Calculated properties

r2SCAN with HSE06 band edges + a polaron self-interaction correction predicts that a B dopant on a Zr site (B(Zr)) in tetragonal ZrSiO4 (space group #141) (dopant-favourable growth limit, (Δμ_B, Δμ_Zr) = (-4.7, -9.29) eV with respect to the elements) (remark: not checked against measurements) has a defect formation energy at the valence band maximum (q = 0) of 5.30 eV.
r2SCAN with HSE06 band edges predicts that Fe in an interstitial position (Fe(i)) in ordered Hf0.5Zr0.5O2 (space group #4) (ordered alloy, under the most favorable growth conditions for the defect, Δμ_Fe = 0 eV relative to the elemental phase) (remark: a lower state may be missing; not checked against measurements) has a defect formation energy at the valence band maximum (q = -2) of 13.91 eV and a defect formation enthalpy with the Fermi energy at midgap of 3.05 eV.
r2SCAN with HSE06 band edges gives Ag in an interstitial position (Ag(i)) in ferroelectric TaLiO3 (at the chemical-potential limit giving the lowest formation energy, Δμ(Ag) = 0 eV (elemental reference)) (remark: a lower state may be missing; not checked against measurements) a defect formation energy at the valence band maximum (q = 0) of 4.45 eV.